Calculated properties

* Al-terminated γ-TiAl(110) with subsurface interstitial H, indices of the four-atom cell, the most weakly bound atom of an adsorbed layer of 10.2 H atoms/nm² (7 per cell), with the others left on the surface, most stable site up to 2.15 Å deep: rev-vdW-DF2 (remark: this method missed its lab check on pure metals) energy referenced to hydrogen adsorbed on the surface 0.26 eV
* the gas-phase ion-pair formation e⁻ + GeCl3(NHMe) → GeCl3⁻ + NHMe⁺ (rearranged) + e⁻: CCSD(T)//ωB97X-D3(BJ) (remark: not checked against measurements) thermodynamic threshold (T = 0 K) 5.56 eV
* baddeleyite (zirconium dioxide), Rh on the Zr site, charge -2, spin 1/2, about C1 symmetry, nucleus: Zr with 7 O at 1.98 to 2.27 Å, 3.26 Å from the atom with the most spin: PBEsol on HSE06 geometries (remark: hardly checked against measurements for such a metal; this charge is never the stable one; the isotropic part lacks core polarization) ⁹¹Zr anisotropic hyperfine coupling constant b (A∥ = a + 2b) 0.45 MHz
* Ge(110) slab with H atoms on the remaining surface sites, band of the Ge-H stretch of GeH bonded to three Ge (3 modes per cell) at the reacting site after the step BH3(g) → BH2* + H* (at two bonded surface atoms (bare Ge and bare Ge)), 1.4 nm² cell: r2SCAN+rVV10 (remark: not checked against measurements; the product may have lower forms) integrated IR absorption intensity per cell, polarised along the surface normal 36 km/mol
* ordered Ga0.875Al0.125As in F-43m, No. 216, Be on the Al site, an ordered alloy: HSE06 (remark: not checked against measurements) highest stable charge state 0.00 e, lowest thermodynamically stable charge state -1 e
* the transition state for diffusion of B into the Mo(111) surface, 1.9 B atoms/nm², between its most stable site on the surface and that up to 2.15 Å deep: rev-vdW-DF2 (remark: a whole plane shifted sideways, so it may depend on the slab's size) height of the boron atom over the uppermost atoms of the pristine surface -1.84 Å, shortest B–Mo distance 2.07 Å, q_Bader(B) -0.72 e
* zinc-blende ZnSe in F-43m, C on Zn's site, neutral, 1e20 defects/cm³: HSE06 (partly with r2SCAN force constants) + T-matrix and Boltzmann transport (remark: the same calculation in r2SCAN missed its lab check; from a small supercell, whose images affect the defect strongly) mean inverse phonon lifetime at 0.5 THz from defect-induced force-constant changes alone 1.4 ns⁻¹, mean inverse phonon lifetime at 1 THz from defect-induced force-constant changes alone 80 ns⁻¹, mean inverse phonon lifetime at 1.5 THz from defect-induced force-constant changes alone 110 ns⁻¹, mean inverse phonon lifetime at 2 THz from defect-induced force-constant changes alone 42 ns⁻¹, mean inverse phonon lifetime at 3 THz from defect-induced force-constant changes alone 34 ns⁻¹
* amorphous indium gallium zinc oxide with an atomic ratio of In:Ga:Zn = 3:1:1, Ga atom (bonded to 5 O; 3.22 Å from the defect) at an O vacancy with one H 2.7 Å away (charge -1; as H on metal; the missing O was bonded to 2 In and 1 Ga; the metals nearest to the vacant site are In at 1.5 Å, Ga at 1.7 Å, In at 2.9 Å, Zn at 3.2 Å and In at 3.3 Å): LAK on r2SCAN geometries (remark: such values missed their lab check; a learned potential made the glass; metals trap two of the electrons, and in HSE06 such forms are almost never as stable as charge +1; includes a lasting rearrangement of the glass) ⁷¹Ga NMR quadrupolar coupling parameter C_Q -15.9 MHz
* quartz-type germania, defect pair of Hf on the Ge site and Hf on the Ge site, charge +1, spin 1/2, about C1 symmetry, nucleus: O with 2 Hf at 2.09 to 2.13 Å, with the most spin: r2SCAN on HSE06 geometries (remark: a lower, rearranged state exists) ¹⁷O quadrupolar coupling constant CQ -13.4 MHz, spin-up minus spin-down electron count in the atom's Voronoi cell 0.794 electrons
* gas-phase dissociative electron attachment e⁻ + MgCp(SiMe3) → Mg(SiMe3) + Cp⁻: r2SCAN-D4//ωB97X-D3(BJ) (remark: not checked against measurements) thermodynamic threshold (T = 0 K) 1.79 eV
* monoclinic hafnia, Nb on the Hf site, in its lowest form at each charge: DD-r2SCAN (remark: the supercell may bias an open shell's anisotropy; not checked against measurements) formation energy shift per percent of tensile biaxial (001) strain, q = -1, at EF = EV -62 meV/%, strain coefficient of the formation energy for uniaxial stress along [100], tension positive, charge state q = -1, EF = VBM -67 meV/%
* vanadium in place of silicon close to where SiO2 meets the polar surfaces of the 4H polytype of SiC, 1.3 Å into the 4H-SiC from interface 2, the C face, (000-1), of 4H-SiC against SiO2, at a site bonded to 4 C: TASK (remark: one site in one model; one charge is only metastable; includes a wider rearrangement of the stack; not converged with the cell's size) Fermi level above the 4H-SiC VBM at which charge states -1 and -3 have equal formation energy 3.05 eV, Fermi level above the 4H-SiC VBM at which charge states -2 and -3 have equal formation energy 3.26 eV
* Si interstitial in a-TiN, relaxed from the largest voids, mean over sites: PBEsol on r2SCAN geometries (remark: not checked against measurements; a learned potential made the glass; the glass settled further at some sites) formation energy in the Si-rich limit (bulk Si reference) 0.10 eV
* [La(HSO4)(H2O)7]²⁺ dissolved in water, square antiprismatic, singlet, ligand bound by 1 sulfuryl O, protonated at sulfuryl O; ligand, in any protonation state: sulfate: ωB97M-V/SMD//B3LYP-D4 with no outer waters IAO-derived charge on the lanthanum atom 1.79 e, intrinsic atomic orbital charge on the hydrogen sulfate ligand -0.82 e, mean q_IAO per H₂O ligand 0.15 e, intrinsic atomic orbital (IAO) charge of the most positive hydrogen 0.436 e
* α-cristobalite SiO2(101) surface with 4.9 single silanol groups/nm², reaction Ga-O-H* + LaCp3 → Ga-O-La(C5H5)2* + CpH (next cycle's ligand exchange; following O-H* + GaMe3 → O-GaMe2* + CH4 and then O-GaMe2* + H2O → O-GaMe(OH)* + CH4 and then O-GaMe(OH)* + H2O → O-Ga(OH)2* + CH4; the grafted Ga is bonded to one O and one OH of the surface), 1.63 nm² cell: rev-vdW-DF2//r2SCAN+rVV10 (remark: r2SCAN+rVV10 missed its lab check on barriers; the reference surface relaxed to a lower form; the starting fragment isn't quite the equation's) activation energy Ea measured from the adsorbed state 0.43 eV, energy of the activated complex with the isolated reactants taken as zero -0.90 eV, E(TS) − E(adsorbed products) 0.62 eV, overall Ea (max. rise from any state to a later state, incl. desorption) 0.80 eV
* WC (tungsten carbide) in P-6m2, No. 187, (01-12) surface plane, WC-type structure, 16.1 Å slab, relaxed in the 1×1 cell, cut between atomic planes 0.41 Å apart, with C outermost on one side and W on the other: r2SCAN (remark: r2SCAN probably overstates the clean faces' magnetism) work function (on the side cut with C outermost) 4.51 eV, work function (on the side cut with W outermost) 4.27 eV
* interstitial H near the interface of amorphous HfO2 on amorphous Al2O3, 1.1 Å into the amorphous Al2O3 from interface 1, bonded to 1 O at charge +1, bonded to 1 Al + 1 Hf at charge -1: r2SCAN (remark: one site in one model; its depth differs with its charge; the same calculation in HSE06 missed its lab check) spacing of the (q/q−1) and (q+1/q) charge transition levels, U_eff = ε(q/q−1) − ε(q+1/q), at q = 0 -3.24 eV
* the reaction CHCHCCCHCHCC* + O* → CCHCCCHCHCC* + OH* on Rh(100): r2SCAN+rVV10//rev-vdW-DF2 (remark: not checked against measurements) energy change of the surface reaction, each species adsorbed on its own 0.05 eV
* fluorine-passivated Si0.5Ge0.5(100)-2×1 surface with a single F bonded to every dimer atom, etch step F2(g) → F (on a further Si) + F (on the site's own Si), with the surface's Ge-Si and Si-Ge parted (the first reaction of F2 near the Si-Si back bond of (*Ge)(*Si)SiF2; once the site has reacted with 1 F2), at a site with one Si that starts bonded to F at 1.59, F at 1.59, Si at 2.34 and Ge at 2.38 Å, 1.22 nm² cell: rev-vdW-DF2//r2SCAN+rVV10 (remark: r2SCAN+rVV10 missed its lab check on barriers; another bond may react more easily; one random arrangement of the alloy; the saddle may be that of another motion) Ea (from the adsorbed state) 0.03 eV, transition-state energy minus the sum of the isolated reactant energies -0.10 eV, activation energy of the reverse reaction 6.83 eV, ΔE‡_overall (maximum of Ej − Ei with state j after state i) 0.03 eV
* the reaction SiHBr3* → SiHBr2* + Br* on Si/Ti-terminated C54-TiSi2(131) (axes a < b < c): rev-vdW-DF2 (remark: this method missed its lab check; it probably has a faster way to split; further bonds break past the saddle) Ea from the adsorbed reactant 0.03 eV, ETS − E(gas-phase reactant) -1.20 eV
* a shorted capacitor of polar (Pca21) Hf0.5Zr0.5O2 (001) between Ta-ended TaN(111) electrodes, 8 cation planes thick, ordered alloy, rock-salt TaN strained to fit the film, abrupt single-domain model, polarization counted from cubic fluorite, with 1/2 O added and 1/2 H added for each outermost cation at its top interface, polarized away from the top interface: PBEsol with a finer k-mesh on r2SCAN+rVV10 geometries (remark: not checked against measurements; an electrode reconstructed; an electrode reconstructed in the reference capacitor; includes any change in the interface's reconstruction) energy of OH addition to the stoichiometric interface with respect to O2 and H2 at 0 K, uncorrected -5.23 eV per OH added
* C_Ga defect near the Al2O3-on-GaN(0001) interface, 3.3 Å into the GaN from interface 1, the Ga face, (0001), of GaN against Al2O3: HSE06 (remark: one site in one model; a metastable level; includes a wider rearrangement of the stack; involves a charge at which the stack's own anions bond to each other; an unsure charge correction; this method missed its lab check) Et − Ev (+3/+2), GaN 2.50 eV
* initially bare Au(100), after adsorbing 5.9 I per nm², removal of one surface atom as Au(g), 1.34 nm² cell: rev-vdW-DF2//r2SCAN+rVV10 (remark: not checked against measurements; an upper bound) ΔE_removal at the most favorable site found, with any ligands drawn from the surface 3.63 eV
* an adatom of Ca on free-standing monolayer 2H-WSe2: r2SCAN+rVV10 (remark: depends on the cell's size; such values missed their lab check) trap level Et − Ev (−/0) 2.01 eV, trap depth Ec − Et (−/0) -0.31 eV, vacuum-referenced (0/-1) charge transition level -3.33 eV
* Te(CF3)⁻ + CF3⁺ ion-pair channel of gas-phase Te(CF3)2 under electron impact: CCSD(T)//ωB97X-D3(BJ) (remark: not checked against measurements) thermodynamic threshold (T = 0 K) 8.55 eV
* N2H4* → 2 NH2* on NH-precovered Ru(10-15) (8.9 NH/nm²), 1.35 nm² cell: rev-vdW-DF2 (remark: this method missed its lab check on clean surfaces' barriers; the layer rearranges into a higher form than its reference, and a lower one may exist) Ea from the adsorbed reactant 0.60 eV, Ea,rev (from separately adsorbed products) 2.82 eV, coverage-induced shift of the transition-state energy from its clean-surface value, both relative to the gas phase 1.27 eV
* a 4-layer stack of GaSe in AbbA CaaC AccA CaaC stacking, sites lettered from the bottom, anions in capitals: rev-vdW-DF2 with spin-orbit coupling (remark: not checked against measurements) wavefunction weight on layer 1 from the bottom at the conduction band edge Ec 21 %, wavefunction weight on layer 2 from the bottom at the conduction band edge Ec 29 %, wavefunction weight on layer 3 from the bottom at the conduction band edge Ec 29 %, wavefunction weight on layer 4 from the bottom at the conduction band edge Ec 22 %
* a shorted capacitor of wurtzite Zn0.67Mg0.33O (0001) between Rh(111) electrodes, 8 cation planes thick, ordered alloy with zigzag chains of the rarer cation, fcc Rh strained to fit the film, abrupt single-domain model: PBEsol with a finer k-mesh on r2SCAN+rVV10 geometries (remark: the same calculation in HSE06 missed its lab check; a band edge is near the Fermi level in r2SCAN+rVV10, so carriers may spill into the film) φBn at the interface where P points from the electrode into the film -0.04 eV, electron SBH at the interface on the head side of the polarization vector 0.52 eV, hole SBH at the interface on the tail side of the polarization vector 1.65 eV, Φp (P pointing toward the interface) 1.10 eV
* OsAl in Pm-3m, No. 221, isolated 1.95 nm thick (100) slab, 13 atomic layers, both faces Al-terminated, 300 K, current along [010]: PBEsol + non-self-consistent spin-orbit coupling on rescaled r2SCAN geometries (remark: not checked against measurements) Sharvin conductance per unit width with EF shifted by -0.2 eV 26.8 G₀/nm, Sharvin conductance per unit width with EF shifted by -0.1 eV 26.0 G₀/nm, Sharvin conductance per unit width with EF shifted by +0.1 eV 22.4 G₀/nm, Sharvin conductance per unit width with EF shifted by +0.2 eV 20.3 G₀/nm
* gas-phase dissociative ionization e⁻ + ZrH(iPr)3 → ZrH(iPr)2 + iPr⁺ + 2 e⁻: r2SCAN-D4//ωB97X-D3(BJ) (remark: not checked against measurements) thermodynamic threshold (T = 0 K) 9.94 eV
* an extra F atom in amorphous Ru70Ta30, mean over cells, at the most stable site: r2SCAN (remark: a most stable site has a host atom moved to another place, and a lower one may have been missed; a learned potential made the glass) closest host-atom distance from F 2.15 Å, number of host atoms coordinating F 4.3
* gaseous ScPhCl2, name: dichloro(phenyl)scandium: ωB97M-V//ωB97X-D3(BJ) (remark: not checked against measurements) vertical ionization energy 9.56 eV, ionization energy (adiabatic, cation rearranged) 8.07 eV, vertical electron affinity EA_v 0.97 eV, adiabatic electron affinity (anion optimises to a rearranged structure) 1.55 eV, E(neutral) − E(anion) at the rearranged anion geometry 1.81 eV